DFT results

## bare Si(100), with buckled dimers (p(2×2)) versus dried amorphous SiO2, with strained, exposed Si and 1.4 free OH per nm², initial uptake of PH3 with no inhibitor, at 10 Pa precursor
transition-state theory on rev-vdW-DF2//r2SCAN+rVV10 (no better than guessing on published processes) results
remark: this method missed its lab check on sticking probabilities; first steps on ideal surfaces, not a film's selectivity; one patch of a glass that a learned potential made; the limits are for a further step that takes 1 s or no time; the slab has a lower form; this approach missed its lab check on selectivity; uptake on bare Si may be too low
lower limit of log10 of the uptake rate on bare Si over that on dried SiO2 (400 °C): 3.6
lower limit of log10 of the uptake rate on bare Si over that on dried SiO2 (500 °C): 1.5
lower limit of log10 of the uptake rate on bare Si over that on dried SiO2 (600 °C): -0.1
upper limit of log10 of the uptake rate on bare Si over that on dried SiO2 (400 °C): 8.5
upper limit of log10 of the uptake rate on bare Si over that on dried SiO2 (500 °C): 9.3
upper limit of log10 of the uptake rate on bare Si over that on dried SiO2 (600 °C): 9.9